PBEsol+SOC gives the Pt<sub>Pd</sub> defect in tetragonal PdNdSb<sub>2</sub> (#129) (Pt doping level: 25%) a mean density of states in a window of roughly ±0.4 eV centred on E<sub>F</sub> of 1.871 states/eV per atom, a total magnetization of the cell of 13.45 μB, a highest spin magnetic moment among all atomic sites of 3.011 μB and a maximum magnitude of the site-projected orbital moment of 2.224 μB.
HSEsol predicts that Ta3Ti2VC6 (P-1) has a mean density of states in a window of roughly ±0.4 eV centred on E<sub>F</sub> of 0.268 states/eV per atom.
HSE06 hybrid DFT predicts that a neutral He interstitial in Rb2NbCl6 (Fm-3m) (36-atom cell) (remark: doubtful: the run may have ended in a false, metastable or unconverged electronic or spin state) has a mean density of states in a window of roughly ±0.4 eV centred on E<sub>F</sub> of 0.451 states/eV per atom.
DFT (PBEsol) predicts that monoclinic Pt<sub>16</sub>Zn<sub>2</sub>Si<sub>9</sub> (#8) (intermediate pair) has a mean density of states in a window of roughly ±0.4 eV centred on E<sub>F</sub> of 0.260 states/eV per atom.